Computed values

Formula, Symmetry, Functional, Result
Zn2AlO2N, Cmc21, DFT-r2SCAN, pressure derivative of the band gap 22.3 meV/GPa; calculated V(dE_g/dV) -3.65 eV; calculated logarithmic volume derivative of the minimum direct bandgap -3.62 eV; bulk modulus B 164 GPa
B4CuO10Y2, P2_1/c, DFT-r2SCAN, "pressure derivative of the band gap -7.0 meV/GPa; calculated V(dE_g/dV) 1.41 eV; calculated logarithmic volume derivative of the minimum direct bandgap 1.18 eV; relative change in magnetic moment per unit volumetric strain, (dM/M)/(dV/V) 0.10; bulk modulus B 200 GPa"